crystal & symmetry & method & result \\
\hline
orthorhombic Sr$_{4}$PtZn$_{3}$ & Pmm2, No. 25 & DFT-r2SCAN & plasma frequency 3.42 eV; rms Fermi velocity 4.40 ×10⁵ m/s; resistivity times mean free path 21.0 ×10⁻¹⁶ Ω m²; lowest plasma frequency 2.29 eV; highest plasma frequency 4.32 eV; resistivity times mean free path along best axis 14.6 ×10⁻¹⁶ Ω m² \\
orthorhombic Mg$_{2}$Ag$_{5}$Ga & Pbam, No. 55 & DFT-r2SCAN & plasma frequency 7.19 eV; rms Fermi velocity 11.3 ×10⁵ m/s; resistivity times mean free path 11.2 ×10⁻¹⁶ Ω m²; lowest plasma frequency 7.07 eV; highest plasma frequency 7.39 eV; resistivity times mean free path along best axis 10.7 ×10⁻¹⁶ Ω m² \\
CrSbTe4 & C2/m & r2SCAN+rVV10 & plasma frequency 2.57 eV; rms Fermi velocity 3.72 ×10⁵ m/s; resistivity times mean free path 31.6 ×10⁻¹⁶ Ω m²; lowest plasma frequency 1.82 eV; highest plasma frequency 3.01 eV; resistivity times mean free path along best axis 24.6 ×10⁻¹⁶ Ω m² \\
cubic Rh$_{12}$GaB$_{6}$ & Im$\bar{3}$, No. 204 & DFT-r2SCAN & plasma frequency 2.74 eV; rms Fermi velocity 2.24 ×10⁵ m/s; resistivity times mean free path 16.5 ×10⁻¹⁶ Ω m²; spin polarisation of current 19 % \\
rhombohedral TlIrO$_{3}$ & R$\bar{3}$, No. 148 & r2SCAN+rVV10 & plasma frequency 0.76 eV; rms Fermi velocity 1.25 ×10⁵ m/s; resistivity times mean free path 129 ×10⁻¹⁶ Ω m²; lowest plasma frequency 0.32 eV; highest plasma frequency 0.90 eV; resistivity times mean free path along best axis 97.2 ×10⁻¹⁶ Ω m² \\
tetragonal NbAgZn$_{6}$ & P4/mmm, No. 123 & DFT-r2SCAN & plasma frequency 4.89 eV; rms Fermi velocity 5.68 ×10⁵ m/s; resistivity times mean free path 13.1 ×10⁻¹⁶ Ω m²; lowest plasma frequency 3.90 eV; highest plasma frequency 5.31 eV; resistivity times mean free path along best axis 11.6 ×10⁻¹⁶ Ω m² \\
Mg8RuGa2 & C2/m & DFT-r2SCAN & plasma frequency 4.32 eV; rms Fermi velocity 5.98 ×10⁵ m/s; resistivity times mean free path 16.9 ×10⁻¹⁶ Ω m²; lowest plasma frequency 3.95 eV; highest plasma frequency 4.54 eV; resistivity times mean free path along best axis 15.1 ×10⁻¹⁶ Ω m² \\
Ba2Au4Ge3Si & P-4m2 & DFT-r2SCAN & plasma frequency 4.45 eV; rms Fermi velocity 6.36 ×10⁵ m/s; resistivity times mean free path 16.6 ×10⁻¹⁶ Ω m²; lowest plasma frequency 3.20 eV; highest plasma frequency 4.96 eV; resistivity times mean free path along best axis 13.3 ×10⁻¹⁶ Ω m² \\
monoclinic CuIn$_{2}$Te$_{4}$ & C2/m, No. 12 & r2SCAN+rVV10 & plasma frequency 2.52 eV; rms Fermi velocity 6.18 ×10⁵ m/s; resistivity times mean free path 49.4 ×10⁻¹⁶ Ω m²; lowest plasma frequency 0.95 eV; highest plasma frequency 3.13 eV; resistivity times mean free path along best axis 33.2 ×10⁻¹⁶ Ω m² \\
tetragonal SrY$_{2}$Mg & P4mm, No. 99 & DFT-r2SCAN & plasma frequency 1.67 eV; rms Fermi velocity 1.96 ×10⁵ m/s; resistivity times mean free path 38.0 ×10⁻¹⁶ Ω m²; lowest plasma frequency 0.95 eV; highest plasma frequency 1.93 eV; resistivity times mean free path along best axis 29.5 ×10⁻¹⁶ Ω m² \\
tetragonal Ag$_{5}$Zn$_{4}$In & P4/mmm, No. 123 & DFT-r2SCAN & plasma frequency 8.05 eV; rms Fermi velocity 13.3 ×10⁵ m/s; resistivity times mean free path 10.5 ×10⁻¹⁶ Ω m²; lowest plasma frequency 7.02 eV; highest plasma frequency 8.52 eV; resistivity times mean free path along best axis 9.53 ×10⁻¹⁶ Ω m² \\
orthorhombic Nb$_{3}$VMo$_{4}$ & Pmmm, No. 47 & DFT-r2SCAN & plasma frequency 7.47 eV; rms Fermi velocity 7.70 ×10⁵ m/s; resistivity times mean free path 7.16 ×10⁻¹⁶ Ω m²; lowest plasma frequency 6.58 eV; highest plasma frequency 8.11 eV; resistivity times mean free path along best axis 6.13 ×10⁻¹⁶ Ω m² \\
orthorhombic CrGeAsO & Pmc2$_{1}$, No. 26 & DFT-r2SCAN & plasma frequency 4.67 eV; rms Fermi velocity 6.53 ×10⁵ m/s; resistivity times mean free path 17.3 ×10⁻¹⁶ Ω m²; lowest plasma frequency 0.98 eV; highest plasma frequency 7.86 eV; resistivity times mean free path along best axis 6.57 ×10⁻¹⁶ Ω m² \\
CoGa2Al & Cmcm & DFT-r2SCAN & plasma frequency 3.58 eV; rms Fermi velocity 5.12 ×10⁵ m/s; resistivity times mean free path 21.1 ×10⁻¹⁶ Ω m²; lowest plasma frequency 3.49 eV; highest plasma frequency 3.70 eV; resistivity times mean free path along best axis 20.5 ×10⁻¹⁶ Ω m² \\
monoclinic Sr$_{5}$Pt$_{2}$Zn$_{5}$ & C2/m, No. 12 & DFT-r2SCAN & plasma frequency 3.32 eV; rms Fermi velocity 4.43 ×10⁵ m/s; resistivity times mean free path 22.2 ×10⁻¹⁶ Ω m²; lowest plasma frequency 2.95 eV; highest plasma frequency 3.52 eV; resistivity times mean free path along best axis 18.5 ×10⁻¹⁶ Ω m² \\
cubic CrIrGa$_{2}$ & Fm$\bar{3}$m, No. 225 & DFT-r2SCAN & plasma frequency 4.22 eV; rms Fermi velocity 4.79 ×10⁵ m/s; resistivity times mean free path 17.2 ×10⁻¹⁶ Ω m²; spin polarisation of current 18 % \\